Computed values

formula	symmetry	functional	result	experiment
Zr4P3Te2	No. 166	r2SCAN+rVV10	ρ 5.92 g cm⁻³; energy above the convex hull of competing phases 20 meV atom⁻¹; cohesive energy (E_coh) 5.79 eV per atom; D(EF) 0.41 per eV per atom	-
Y2RhB6	No. 51	PBEsol, Reuss's bound at 300 K	Reuss-averaged bulk modulus at 300 K (PBEsol) 192.3 GPa	-
Hg4(OH)Cl3	No. 6	HSE06	calculated energy gap 3.23 eV	-
CaSnO3	R-3	r²SCAN	ρ 5.14 g cm⁻³; energy above the convex hull of competing phases 13 meV atom⁻¹; cohesive energy (E_coh) 5.26 eV per atom	CaSnO3 (perovskite type, Pnma): density 5.572 g/cm³ (X-ray cell volume)
Mg2TeI2	No. 166	r2SCAN+rVV10	net spin moment 0.00 μ_B/atom	-
Na6MgO4	No. 186	r²SCAN	ρ 2.62 g cm⁻³; energy above the convex hull of competing phases 13 meV atom⁻¹; cohesive energy (E_coh) 3.41 eV per atom	-
ScMgRuAg2	No. 107	r²SCAN	net spin moment 0.00 μ_B/atom	-
TlBiTe2	No. 166	HSE06 with spin-orbit coupling	energy gap Eg from HSE06 with spin-orbit interaction 0.06 eV; E_inv (HSE06, negative for inverted bands) -0.29 eV; HSE06 topologically non-trivial gap 0.00 eV	-
Ca2PdBN2	No. 123	r²SCAN	net spin moment 0.00 μ_B/atom	-
ordered SnSe0.5S0.5	No. 31	r²SCAN	hole effective mass in the heaviest direction 33.17 m_0; separation ΔE between the top valence band and the next lower band at the hole band edge 0.34 eV; closest approach in energy of the next band to the lowest conduction band in the vicinity of the CBM 0.62 eV; smallest energy separation to the next band among states near the valence band maximum 0.05 eV; mean in-plane me* (r²SCAN) 0.17 m_0	-
Mg2ZnCl6	No. 162	r2SCAN+rVV10	volume per atom 21.7 Å³/atom	-
ordered Ga0.5Al0.5Te	No. 160	r2SCAN+D4	volume per atom 31.0 Å³/atom	-
AgAuSb2	No. 164	r²SCAN	volume per atom 23.9 Å³/atom	-
Ti2Tc	No. 139	r²SCAN	bulk modulus 155 GPa	-
Na2SiOTe2	No. 4	r²SCAN	heat of formation -1.35 eV per atom	-
B1 PbTe	-	PBEsol	calculated energy gap 0.65 eV	band gap 0.3 eV (approximate)